According to MACE-MPA-0 (machine-learned potential), Mn₂Fe₂CoPd₂Ni in Fmmm has a formation energy per atom of 0.00 eV per atom.